PBEsol gives Rh self-interstitial diffusion along the Σ3 (112)[1$\bar{1}$0] symmetric tilt GB in CsCl-type RhAl (remark: not checked against measurements) an E$_{segr}$ vs the same defect in bulk RhAl (<0 = bound) of -2.24 eV.